Simulation summary

Compound; Space group; System; Functional; Result
TiNiAl2; Fm-3m; at 4.5 GPa; PBE; mean atomic volume 14 Å³/atom
Ga2Al2P3As; Amm2; +1.2% uniaxial strain along [010]; PBE; "lowest Γ-point phonon frequency excluding acoustic modes (imaginary reported as negative) 78.99 1/cm; mean electronic dielectric constant ε_∞ 9.927; directionally averaged long-wavelength refractive index 3.151"